Crystal	Space group	Theory	Result
Ca3YPt8	R3m	DFT (r2SCAN)	principal component of the electric field gradient at the yttrium site 0.27 ×10²¹ V/m²; η_Q(Y) 0.00
LaNiScS₃	P2₁/m	DFT (r2SCAN)	principal component of the electric field gradient at the lanthanum site 7.52 ×10²¹ V/m²; η_Q(La) 0.21; unsigned quadrupole coupling constant (QCC) of La 37.4 MHz; highest pure quadrupole resonance frequency of lanthanum 7.99 MHz; principal component of the electric field gradient at the nickel site 0.51 ×10²¹ V/m²; η_Q(Ni) 0.51
Y₂Ti₂O₅Se₂	I4/mmm	DFT (r2SCAN)	principal component of the electric field gradient at the yttrium site 5.29 ×10²¹ V/m²; η_Q(Y) 0.00; principal component of the electric field gradient at the titanium site 2.52 ×10²¹ V/m²; η_Q(Ti) 0.00; unsigned quadrupole coupling constant (QCC) of Ti 15.0 MHz; highest pure quadrupole resonance frequency of titanium 3.22 MHz
Ti₅Au₆Al	Immm	DFT (r2SCAN)	principal component of the electric field gradient at the aluminum site -0.75 ×10²¹ V/m²; η_Q(Al) 0.73; unsigned quadrupole coupling constant (QCC) of Al 2.67 MHz; highest pure quadrupole resonance frequency of aluminum 0.740 MHz
LuAlCO	P6₃mc	DFT (r2SCAN)	principal component of the electric field gradient at the lutetium site 8.24 ×10²¹ V/m²; η_Q(Lu) 0.00; unsigned quadrupole coupling constant (QCC) of Lu 695 MHz; highest pure quadrupole resonance frequency of lutetium 149 MHz; principal component of the electric field gradient at the aluminum site -0.091 ×10²¹ V/m²; η_Q(Al) 0.00
Bi₅O₇I	C2/m	r2SCAN+rVV10	principal component of the electric field gradient at the iodine site 6.00 ×10²¹ V/m²; η_Q(I) 0.79; unsigned quadrupole coupling constant (QCC) of I 99.8 MHz; highest pure quadrupole resonance frequency of iodine 27.4 MHz
La₃YAu₂	Pmc2₁	DFT (r2SCAN)	principal component of the electric field gradient at the yttrium site -2.80 ×10²¹ V/m²; η_Q(Y) 0.20
La₃CoSn₇	Amm2	DFT (r2SCAN)	principal component of the electric field gradient at the cobalt site 1.60 ×10²¹ V/m²; η_Q(Co) 0.68; unsigned quadrupole coupling constant (QCC) of Co 16.2 MHz; highest pure quadrupole resonance frequency of cobalt 3.31 MHz